formula	symmetry	case	functional	remark	calculated band gap [eV]
zinc mercury tungsten oxide (ZnHgWO4)	Cc	-	r²SCAN+rVV10	-	2.15
C1 Si3 Sn2	Imm2	(100) plane strained biaxially by -1.5%	HSE06	-	0.00
ordered Sn0.25Si0.125Ge0.625	Cm	(001) plane strained biaxially by +1%	PBEsol	-	0.00
Ca-Y-Ir-Rh compound CaYIr2Rh2	Imm2	-	WC	-	0.00
CaCo2O6	P-31m	+2.25% uniaxial strain along [11-20]	HSE06	doubtful: the cells may be in different spin or electronic states, so their differences needn't come from the stated change	0.83
barium strontium cadmium arsenide (BaSrCdAs2)	Cmc21	(001) plane strained biaxially by -1%	optB86b-vdW	-	0.51
cadmium mercury zinc sulfide (Cd2HgZnS4)	R3m	-	HLE17	-	1.55
zinc cadmium gallium oxide (ZnCdGa4O8)	C2/m	+1.2% [001]/[010] shear strain	GW (G₀W₀@PBEsol)	-	2.56